| Compound | Space group | Functional | TDDFT principal electron energy-loss peak position [eV] |
|---|---|---|---|
| MoCrB2 | I41md | time-dependent LDA | 26.0 |
| Cs2MgMnCl6 | Fm-3m | time-dependent LDA | 21.6 |